Calculated properties

* Gd₆MnSi₂S₁₄ (P3): hybrid DFT (HSE06) theoretical bandgap energy 2.50 eV
* KAgPb₂ (Cmcm): DFT (r2SCAN) ωp 3.26 eV, root-mean-square Fermi velocity 7.14 ×10⁵ m/s, resistivity–mean free path product (ρλ) 34.4 ×10⁻¹⁶ Ω m², minimum unscreened plasma frequency 2.71 eV, maximum Drude plasma frequency 3.56 eV, product of bulk resistivity and mean free path (ρ0λ) along the optimal axis 28.8 ×10⁻¹⁶ Ω m²
* Mo₃Rh₂Pt₂ (P1̄): DFT (r2SCAN) interband contribution to ε2 at 3 eV 29, interband contribution to ε2 at 5 eV 9.2
* Nb₄VGe₃ (I4/mcm): DFT (r2SCAN) average Bader volume per Nb atom 15.4 Å^3, average Bader volume per V atom 11.7 Å^3, average Bader volume per Ge atom 18.3 Å^3
* beta-molybdenum monoboride: DFT (r2SCAN) (remark: metallic, and in good metals electrons carry most of the heat) Wiedemann–Franz estimate of κe at T = 300 K 58 W/mK, B/G 1.56, longitudinal acoustic velocity 8.35 km/s, S-wave velocity VS 4.91 km/s, average sound velocity 5.44 km/s, Debye temperature 744 K, theoretical minimum κL 2.1 W/mK; vs measured: MoB (phase not stated): Debye temperature 553 K (calorimetric, low-temperature specific heat)
* Y₄Ni₃Ir (Pmm2): DFT (r2SCAN) interband contribution to ε2 at 0.5 eV 28, interband contribution to ε2 at 0.75 eV 22, interband contribution to ε2 at 1 eV 31, interband contribution to ε2 at 1.25 eV 33, interband contribution to ε2 at 1.5 eV 30, interband contribution to ε2 at 2 eV 22
* CsZnCl₃ (C2/m): r2SCAN+rVV10 absolute value of eQV_zz/h at the zinc nucleus 13.3 MHz, highest zero-field quadrupole resonance frequency of the Zn nuclei 3.71 MHz
* Nb₅W₄Rh (P4/mmm): DFT (r2SCAN) ωp 4.96 eV, root-mean-square Fermi velocity 5.19 ×10⁵ m/s, resistivity–mean free path product (ρλ) 11.9 ×10⁻¹⁶ Ω m², minimum unscreened plasma frequency 4.25 eV, maximum Drude plasma frequency 5.28 eV, product of bulk resistivity and mean free path (ρ0λ) along the optimal axis 10.4 ×10⁻¹⁶ Ω m²